## amorphous InGaZnO4 cooled from the melt at 270 K/ps, O atom (bonded to 1 In, 1 Ga and 2 Zn; 1.76 Å from the defect) at an O vacancy (charge +2; the missing O was bonded to 1 In, 1 Ga and 1 Zn; nearest metals Zn at 1.7 Å, In at 2.1 Å, Ga at 2.9 Å, Zn at 3.2 Å and Zn at 3.5 Å)
LAK on r²SCAN geometries results
remark: such values missed their lab check; a learned potential made the glass; includes a lasting rearrangement of the glass
NQCC C_Q for ¹⁷O: 2.18 MHz